* CsGa2P5O16 (Pc): DFT-r2SCAN per-atom electron population of the occupied P(3p) states 1.1, band center ε_3p − E_VBM of occupied P states -5.69 eV, per-atom electron population of the occupied O(2p) states 5.0, band center ε_2p − E_VBM of occupied O states -3.02 eV
* Ra3MnThS6 (R-3c): r²SCAN+rVV10 band center ε_3p − E_VBM of occupied S states -2.24 eV
* Sc6Ni2Sb (Immm): DFT-r2SCAN ħω_p 1.40 eV, root mean square (RMS) electron velocity on the Fermi surface 1.46 ×10⁵ m/s, interconnect figure of merit ρλ 40.7 ×10⁻¹⁶ Ω m², smallest intraband plasma frequency 1.26 eV, plasma frequency along the direction where it is highest 1.52 eV, ρλ along the most favorable axis 36.8 ×10⁻¹⁶ Ω m²
* CaHf4N6 (Cmcm, #63): DFT-r2SCAN elastic constant C44 127 GPa, elastic constant C55 78.1 GPa, elastic constant C66 115 GPa